SnRu2Sr3O9 (space group #123), biaxially strained by -2% in the (110) plane / PBE / strain normal to the (110) plane: 1.552 %
tetragonal strontium disilicide, biaxially strained by -3% in the (110) plane / PBE / strain normal to the (110) plane: 1.813 %
Hf2SrBaO6 (space group #121), biaxially strained by +1% in the (110) plane / PBE / strain normal to the (110) plane: -0.518 %
Hf2LaNaO6 (space group #121), biaxially strained by -1% in the (110) plane / r2SCAN / strain normal to the (110) plane: 0.588 %
Ga2Ta3 (space group #127), biaxially strained by -1% in the (110) plane / PBE / strain normal to the (110) plane: 0.771 %
Al2YInN4 (space group #111), biaxially strained by +1.5% in the (110) plane / PBE / strain normal to the (110) plane: -1.016 %
Cu2SrO2 (space group #141), biaxially strained by -2% in the (110) plane / r2SCAN / strain normal to the (110) plane: 2.884 %